Computed values

Crystal & Space group & System & Theory & Remark & Result \\
\hline
SrCo4Ge6 & I-42m & (001) surface, 12.8 Å film & r²SCAN & - & average nearest-neighbor distance 2.375 Å; film thickness measured between the outermost atomic centers 12.26 Å; closest atom–atom distance 2.249 Å \\
Al$_4$InCo$_5$ (101) & P4/mmm, No. 123 & thickness t = 11.1 Å & r²SCAN & doubtful & average nearest-neighbor distance 2.442 Å; film thickness measured between the outermost atomic centers 10.62 Å; closest atom–atom distance 2.352 Å \\
VZr$_2$Si$_2$ (100) & P4/mbm, No. 127 & thickness t = 9.9 Å & r²SCAN & - & average nearest-neighbor distance 2.574 Å; film thickness measured between the outermost atomic centers 8.794 Å; closest atom–atom distance 2.403 Å \\
Al$_4$GaCo$_5$ (110) & P4/mmm, No. 123 & thickness t = 8.0 Å & GGA-PBEsol & - & average nearest-neighbor distance 2.409 Å; film thickness measured between the outermost atomic centers 6.459 Å; closest atom–atom distance 2.363 Å \\
SnGa$_2$In (101) & P4/nmm, No. 129 & thickness t = 8.2 Å & GGA-PBEsol & - & average nearest-neighbor distance 2.829 Å; film thickness measured between the outermost atomic centers 6.913 Å; closest atom–atom distance 2.721 Å \\
InGaSe2 & Pmm2 & sheet, 2 layers & HSE06+D3 & - & average nearest-neighbor distance 2.512 Å; z$_{max}$ − z$_{min}$ of the atomic positions 13.69 Å; avg. interlayer spacing 8.445 Å \\
Ni$_5$PdFe$_6$ (010) & Cmmm, No. 65 & thickness t = 10.6 Å & GGA-PBEsol & - & average nearest-neighbor distance 2.442 Å; film thickness measured between the outermost atomic centers 8.838 Å; closest atom–atom distance 2.390 Å \\
PdRh$_4$Mg$_5$ (110) & P4/mmm, No. 123 & thickness t = 4.4 Å & r²SCAN & - & average nearest-neighbor distance 2.632 Å; film thickness measured between the outermost atomic centers 3.205 Å; closest atom–atom distance 2.591 Å \\
CaMn4Ge6 & I-42m & (001) surface, 4.4 Å film & GGA-PBEsol & - & average nearest-neighbor distance 2.510 Å; film thickness measured between the outermost atomic centers 3.321 Å; closest atom–atom distance 2.361 Å \\
BiCu$_3$Ba$_2$O$_6$ (101) & P4/mmm, No. 123 & thickness t = 7.3 Å & r²SCAN & - & average nearest-neighbor distance 2.020 Å; film thickness measured between the outermost atomic centers 5.904 Å; closest atom–atom distance 1.766 Å \\
CdZnS2 & Pna21 & (010) surface, 11.9 Å film & HSE06 & - & average nearest-neighbor distance 2.358 Å; film thickness measured between the outermost atomic centers 10.43 Å; closest atom–atom distance 2.253 Å \\
Pt$_5$Rh$_2$Mo$_2$ (001) & C2/m, No. 12 & thickness t = 15.6 Å & r²SCAN & - & average nearest-neighbor distance 2.661 Å; film thickness measured between the outermost atomic centers 14.63 Å; closest atom–atom distance 2.612 Å \\
Cu$_2$GeSTe$_2$ (100) & Imm2, No. 44 & thickness t = 6.2 Å & r²SCAN & - & average nearest-neighbor distance 2.340 Å; film thickness measured between the outermost atomic centers 4.528 Å; closest atom–atom distance 2.212 Å \\
RuW$_5$Ta$_6$ (001) & Immm, No. 71 & thickness t = 20.3 Å & r²SCAN & - & average nearest-neighbor distance 2.754 Å; film thickness measured between the outermost atomic centers 18.08 Å; closest atom–atom distance 2.705 Å \\
HfSnSe$_3$ & P2$_1$/m, No. 11 & 2D sheet, 1 monolayer & r²SCAN+rVV10 & - & average nearest-neighbor distance 2.676 Å; z$_{max}$ − z$_{min}$ of the atomic positions 6.526 Å; unit-cell edge length a 3.829 Å; unit cell dimension b 7.379 Å \\
Zn$_3$Mg$_2$S$_5$ (100) & I$\bar{4}$m2, No. 119 & thickness t = 5.8 Å & HSE06 & - & average nearest-neighbor distance 2.325 Å; film thickness measured between the outermost atomic centers 4.109 Å; closest atom–atom distance 2.275 Å \\
Sc$_2$Te (100) & C2/m, No. 12 & thickness t = 22.5 Å & GGA-PBEsol & - & average nearest-neighbor distance 2.923 Å; film thickness measured between the outermost atomic centers 20.27 Å; closest atom–atom distance 2.863 Å \\
orthorhombic YFeO3 & Pnma & (001) surface, 5.1 Å film & GGA-PBEsol & - & average nearest-neighbor distance 1.933 Å; film thickness measured between the outermost atomic centers 4.284 Å; closest atom–atom distance 1.806 Å \\
PtAs (10$\bar{1}$0) & P6$_3$/mmc, No. 194 & thickness t = 10.1 Å & r²SCAN & - & average nearest-neighbor distance 2.568 Å; film thickness measured between the outermost atomic centers 8.605 Å; closest atom–atom distance 2.549 Å \\
InNi$_2$La (10$\bar{1}$0) & P6$_3$/mmc, No. 194 & thickness t = 11.5 Å & r²SCAN & - & average nearest-neighbor distance 2.576 Å; film thickness measured between the outermost atomic centers 9.433 Å; closest atom–atom distance 2.399 Å \\
Zn$_5$Ag$_2$Ni (100) & I4/mmm, No. 139 & thickness t = 4.0 Å & r²SCAN & - & average nearest-neighbor distance 2.516 Å; film thickness measured between the outermost atomic centers 2.586 Å; closest atom–atom distance 2.408 Å \\
Hg$_2$CdSTe$_2$ (100) & Imm2, No. 44 & thickness t = 8.9 Å & r²SCAN & - & average nearest-neighbor distance 2.657 Å; film thickness measured between the outermost atomic centers 7.340 Å; closest atom–atom distance 2.476 Å \\
MgNi2In4 & R-3m & (10-11) surface, 3.7 Å film & r²SCAN & - & average nearest-neighbor distance 2.579 Å; film thickness measured between the outermost atomic centers 2.508 Å; closest atom–atom distance 2.533 Å \\
GaCu$_2$Ca$_2$ (010) & C2/c, No. 15 & thickness t = 11.1 Å & r²SCAN & - & average nearest-neighbor distance 2.646 Å; film thickness measured between the outermost atomic centers 9.981 Å; closest atom–atom distance 2.358 Å \\
PdRhScMg (110) & F$\bar{4}$3m, No. 216 & thickness t = 4.5 Å & r²SCAN & - & average nearest-neighbor distance 2.603 Å; film thickness measured between the outermost atomic centers 2.559 Å \\
Ba$_2$Si (010) & Pnma, No. 62 & thickness t = 10.5 Å & r²SCAN & - & average nearest-neighbor distance 3.261 Å; film thickness measured between the outermost atomic centers 8.976 Å; closest atom–atom distance 3.210 Å \\
SnPd$_3$Mg$_2$ (10$\bar{1}$0) & P$\bar{3}$m1, No. 164 & thickness t = 3.9 Å & r²SCAN & - & average nearest-neighbor distance 2.589 Å; film thickness measured between the outermost atomic centers 2.752 Å; closest atom–atom distance 2.522 Å \\
AgPdY$_2$ (110) & P4/mmm, No. 123 & thickness t = 5.0 Å & r²SCAN & - & average nearest-neighbor distance 2.828 Å; film thickness measured between the outermost atomic centers 2.586 Å; closest atom–atom distance 2.789 Å \\
ScGe2 & Cmcm & (001) surface, 5.7 Å film & r²SCAN & - & average nearest-neighbor distance 2.609 Å; film thickness measured between the outermost atomic centers 4.154 Å; closest atom–atom distance 2.429 Å \\
Nb$_3$Se$_2$ & I4/mmm, No. 139 & 2D sheet, 1 monolayer & r²SCAN+D3(BJ) & - & average nearest-neighbor distance 2.710 Å; z$_{max}$ − z$_{min}$ of the atomic positions 5.561 Å; unit-cell edge length a 3.394 Å \\
Ni$_2$Co$_3$Fe$_2$ & - & (100)-cut slab, ~8 Å thick, indexed on the ordered crystal's axes, outermost Fe replaced by Mn & GGA-PBEsol & - & average nearest-neighbor distance 2.403 Å; z$_{max}$ − z$_{min}$ of the atomic positions 7.137 Å; nearest-neighbour distance from a substitution site to the rest of the slab 2.452 Å \\
Sn$_2$Hf$_6$Ge & - & (10$\bar{1}$0)-cut slab, ~13 Å thick, indexed on the ordered crystal's axes, outermost Sn replaced by Pb & GGA-PBEsol & - & average nearest-neighbor distance 2.790 Å; z$_{max}$ − z$_{min}$ of the atomic positions 11.54 Å; nearest-neighbour distance from a substitution site to the rest of the slab 2.908 Å \\